Calculated properties

| formula | space group | system | functional | remark | result |
|---|---|---|---|---|---|
| Ca2Pd6Ga | C2/m | (001) surface, 11.7 Å film | LDA | - | workfunction 5.3 eV |
| tetragonal Bi4Y5S | No. 87 | neutral S-on-Bi antisite defect, calculated in a cell of 30 atoms | r²SCAN | - | electronic DOS in a window of about ±0.4 eV centered on the Fermi energy 0.305 states/eV per atom |
| orthorhombic Sc5As4Se | No. 71 | - | rev-vdW-DF2 | doubtful: it includes the strain energy of another functional's geometry | formation energy -1.5 eV per atom |
| monoclinic elemental silicon(010) surface | No. 11 | 7.7-Å-thick slab passivated with hydrogen | HSE | - | EA 2.8 eV |
| ordered HfS1.75Se0.25 | - | neutral S vacancy (site 4 of 7) in a sheet, calculated in a cell of 36 atoms | GGA-PBEsol | doubtful | workfunction 5.0 eV |
| tetragonal InRh2Zr2 | No. 127 | - | GGA-PBEsol | - | cell volume per atom 18 Å³ per atom |
| orthorhombic HfFe2PbO6 | No. 38 | - | r²SCAN | not the ground state | formation energy -2.0 eV per atom |
| monoclinic Au8Pd4Ca | No. 12 | neutral Ca-on-Pd antisite defect, 26-atom supercell, referenced to the pure elements | GGA-PBEsol | - | E_form -0.7 eV |
| tetragonal Zn2HgMg2Se5(100) surface | No. 119 | 6.2 Å thick | r²SCAN | - | EA 3.8 eV |
| SnGe12Si3 | Pm | Al substituting for Ge (site 9 of 12), 1 in 24 | MACE-MPA-0 (machine-learned potential) | - | substitution energy E_sub 0.3 eV |
| tetragonal strontium lanthanum gallate(100) surface | No. 107 | 3.8 Å thick | GGA-PBEsol | - | theoretical smallest valence-to-conduction band gap at the same k-point 3.005 eV |
| trigonal Ta2Ba3NaO9 | No. 164 | neutral Ta vacancy, calculated in a cell of 45 atoms | HISS | - | electronic DOS in a window of about ±0.4 eV centered on the Fermi energy 0.429 states/eV per atom |
| HfSnSSe3 | P3m1 | neutral Se vacancy (site 1 of 6), 36-atom cell | HSE06+D3(BJ) | - | theoretical largest gap near E_F 0.869 eV; theoretical energy of the lowest unoccupied state relative to the highest occupied state 0.869 eV |
| RaN2 | C2/c | - | PET-MAD-S 1.6 (machine-learned potential) | - | formation energy -0.5 eV per atom |
| cubic Cu4TiMg | No. 216 | neutral Mg vacancy, calculated in a cell of 24 atoms | v2-sregTM | - | electronic DOS in a window of about ±0.4 eV centered on the Fermi energy 0.706 states/eV per atom |
| SrPd4Si4 | - | (100) film, about 8 Å thick (on the ordered crystal's own axes), with Cu for the outermost Pd | HSE12s+SOC | - | theoretical E_g 0.0 eV |
| triclinic BiTeSe4 | No. 2 | nanosheet, 3-layer-thick film | LDA | - | workfunction 6.0 eV |
| RbH2SeI | Pmma | K substituting for Rb, 1 in 8 | LDA | doubtful: it includes the strain energy of another functional's geometry | substitution energy E_sub 0.1 eV |
| LaZrNi2Ge2 | P-3m1 | neutral Ge vacancy, 24-atom cell, from the pure elements | PET-OMat-S (machine-learned potential) | - | E_form 2.8 eV |
| Ge2SnF8 | C2/m | sheet, 3 layers | r2SCAN+rVV10+SOC | - | VBM depth below vacuum 7.4 eV |
| monoclinic CuMg15Si8 | No. 8 | - | r²SCAN | - | electronic DOS in a window of about ±0.4 eV centered on the Fermi energy 0.216 states/eV per atom |
| rhombohedral ZrScP2 | No. 166 | neutral Zr vacancy, calculated in a cell of 52 atoms | mBEEF | - | electronic DOS in a window of about ±0.4 eV centered on the Fermi energy 0.286 states/eV per atom |
| Al5InP2As3Sb | Pmm2 | - | r²SCAN | - | density 3.817 g/cm³; mean NN distance 2.443 Å; a-axis lattice constant 4.067 Å; b lattice parameter 12.24 Å; lattice parameter c 5.752 Å; mean nearest-neighbour (NN) distance of indium for a coordination number of 4 2.587 Å |
| TiAu2Ga | P4/mmm | neutral Ga vacancy, 32-atom cell, from the pure elements | r²SCAN | doubtful: it includes the strain energy of another functional's geometry | E_form -0.3 eV |
| monoclinic Hg4Cd3STe6 | No. 8 | - | Stillinger-Weber (force field) | - | compression modulus 45 GPa |
| cubic cobalt diselenide(001) surface | No. 227 | 7.2 Å thick | PBEsol+DMFT | - | largest long-lived d-shell local moment in the paramagnetic state 0.251 μB; maximum short-time (τ = 0) d-shell moment 1.449 μB; mass enhancement m*/m 1.268 |
| body-centered cubic wolfram | - | substitutional Ta atom, substituted fraction x = 1/32 | GGA-PBEsol | - | substitution energy E_sub -0.5 eV |
| rhombohedral Pd2Ca3 | No. 148 | neutral Ca vacancy (4-fold site), 30-atom cell, Ca-rich growth conditions | r²SCAN | - | E_form 2.2 eV |
| CsRbLi2Se2 | P4mm | neutral Se vacancy (site 1 of 2), 48-atom cell, from the pure elements | HSE | doubtful: it includes the strain energy of another functional's geometry | E_form 4.7 eV |
| wolframite-type ScNbO4 | P2/c | Ag substituting for Sc, 1 in 4 | rSCAN | - | net magnetic moment of the simulation cell (spin only) 2 μB; highest spin moment of any atom 0.763 μB |
| SnAuPd3 | - | film, in (001) orientation,, around 9 Å in thickness, indices relative to the ordered structure's axes | r²SCAN | - | electronic DOS in a window of about ±0.2 eV centered on the Fermi energy 0.445 states/eV per atom |
| kesterite ZnCu2GeTe4 | - | In atom occupying a Ge lattice site, substituted fraction x = 1/5 | optB88-vdW | - | theoretical energy of the lowest unoccupied state relative to the highest occupied state 0.000 eV |